{"compound": "hexagonal hafnium diboride (HfB2)", "space_group": "P6/mmm", "system": "dissolved Re, chemical potentials bounded by the elemental phases or spontaneous vacancy formation, competing compounds not considered", "method": "optB86b-vdW on r²SCAN geometries", "remark": "the same calculation in r2SCAN missed its lab check; may not be converged with the cell's size; this route is in doubt", "equilibrium E_a for Hf-vacancy-assisted diffusion from the ground-state site, Hf-rich [eV]": 9.97, "Q (V_Hf mechanism, equilibrium, B-rich, from the most stable site) [eV]": 6.85}
{"compound": "HfN", "space_group": "Fm-3m", "system": "dissolved Ga, rich limits set by the pure elements or spontaneous vacancies, ignoring other compounds", "method": "optB86b-vdW on r²SCAN geometries", "remark": "the same calculation in r2SCAN missed its lab check", "equilibrium E_a for Hf-vacancy-assisted diffusion from the ground-state site, Hf-rich [eV]": 5.56, "Q (V_N mechanism, equilibrium, Hf-rich, from the most stable site) [eV]": 3.23, "Q (V_Hf mechanism, equilibrium, N-rich, from the most stable site) [eV]": 3.28, "equilibrium E_a for N-vacancy-assisted diffusion from the ground-state site, N-rich [eV]": 7.59}